{"formula": "Hf2N2Se", "sg": "Immm, orthorhombic", "xc": "r2SCAN meta-GGA", "remark": "doubtful", "CBM effective mass [m0]": 0.45}
{"formula": "CdZnSi2Sb2P2", "sg": "C2", "xc": "SCAN+rVV10", "CBM effective mass [m0]": 0.18}
{"formula": "AuAg2K3F6", "sg": "C2/m, monoclinic", "xc": "DFT (PBEsol)", "CBM effective mass [m0]": 1.17}
{"formula": "Ga3B4P7", "sg": "I-4m2, tetragonal", "xc": "DFT (PBEsol)", "remark": "doubtful: the gap is so narrow that the bands may be inverted", "CBM effective mass [m0]": 0.33}
{"formula": "Pb2Sn2STe2Se", "sg": "Pm, monoclinic", "xc": "r2SCAN meta-GGA", "CBM effective mass [m0]": 0.22}
{"formula": "Sn4HfS6Se4", "sg": "P3m1, trigonal", "xc": "rVV10", "CBM effective mass [m0]": 0.43}
{"formula": "In2ScN3", "sg": "Imm2, orthorhombic", "xc": "mTASK", "CBM effective mass [m0]": 0.29}
{"formula": "Cu2InAlSeS3", "sg": "P1", "xc": "HISS", "CBM effective mass [m0]": 0.22}
{"formula": "LiGaSe2 (LGSe)", "sg": "P-4m2, tetragonal", "xc": "PBEsol+SOC", "CBM effective mass [m0]": 0.16}
{"formula": "MgLiKS2", "sg": "I-4m2, tetragonal", "xc": "r2SCAN meta-GGA", "CBM effective mass [m0]": 0.32}
{"formula": "GaInAt6", "sg": "C2, monoclinic", "xc": "DFT-LDA", "remark": "doubtful", "CBM effective mass [m0]": 0.10}
{"formula": "Au2BaSiTe3Se", "sg": "P1, triclinic", "xc": "r2SCAN+D3(BJ)-ATM", "CBM effective mass [m0]": 0.42}
{"formula": "Be2TeS", "sg": "P2/m, monoclinic", "xc": "mBJ", "CBM effective mass [m0]": 0.50}
{"formula": "ZnLiCsO2", "sg": "I-4m2, tetragonal", "xc": "HLE16", "CBM effective mass [m0]": 0.46}
{"formula": "Sn2Ge2RuP4", "sg": "P1, triclinic", "xc": "r2SCAN meta-GGA", "CBM effective mass [m0]": 0.21}
{"formula": "PdCaO3", "sg": "C2/m, monoclinic", "xc": "DFT (PBEsol)", "remark": "doubtful", "CBM effective mass [m0]": 2.19}